Computed values

compound	space group	theory	stabilisation energy of the polar phase relative to the non-polar reference [meV per atom]	barrier height ΔE for switching the polarization from +P to −P [meV per atom]
Nb2Fe2Pb3BaO12	P42nm	r2SCAN, an upper bound	16.2	16.2
MnLiF3	Pc	r2SCAN+U, an upper bound	31.9	83.4
LiNbO3-type zinc metatitanate	R3c	r2SCAN+U, an upper bound	28.5	28.5
CaMnO3	Pnma	r2SCAN+U, an upper bound	0.0	0.0
VNb3Al8Li4N16	P21	r2SCAN, an upper bound	46.1	48.9
Bi4Fe3CrO12	P1	r2SCAN, an upper bound	6.6	7.7
tetragonal perovskite SnTiO3	-	r2SCAN, an upper bound	117.7	117.7
Zn3CaO4	Pmn21	r2SCAN, an upper bound	53.9	53.9
2H-aluminum nitride	-	r2SCAN, an upper bound	112.2	119.1
Cr3Fe5Bi8O24	P1	r2SCAN+U, an upper bound	10.4	33.4
SnTi16Pb14BaO48	P4mm	r2SCAN, an upper bound	34.1	34.1
aluminum vanadate	Cmm2	r2SCAN+U, an upper bound	45.6	45.6
lead metavanadate	C2/m	r2SCAN+U, an upper bound	0.0	0.0